hexagonal C3 Co1 Mg3 N3 [#176] by r²SCAN → mean atomic volume 12 Å3/atom
orthorhombic Cd1 Rb1 Sc1 Te3 [#63] by GGA-PBEsol → mean atomic volume 33 Å3/atom
ReB2C [C2/m] by r²SCAN → mean atomic volume 9 Å3/atom
tetragonal B1 C2 Sc3 [#123] by r²SCAN → mean atomic volume 14 Å3/atom
orthorhombic Ir1 Sb1 Se1 [#31] by r2SCAN+rVV10 → mean atomic volume 21 Å3/atom
monoclinic F7 N2 Sb1 [#8] by r2SCAN+D4 → mean atomic volume 14 Å3/atom
tetragonal Al2 In1 Y1 [#123] by r²SCAN → mean atomic volume 21 Å3/atom
tetragonal Au1 Si3 Sr1 [#107] by r²SCAN → mean atomic volume 19 Å3/atom
CsCaSb [P4/nmm] by r2SCAN+rVV10 → mean atomic volume 43 Å3/atom
PdPtCd2 [P4/mmm] by r²SCAN → mean atomic volume 17 Å3/atom
orthorhombic Nd2 O9 Ti3 [#62] by r²SCAN → mean atomic volume 12 Å3/atom
tetragonal H4 Sn1 Th2 [#140] by r²SCAN → mean atomic volume 14 Å3/atom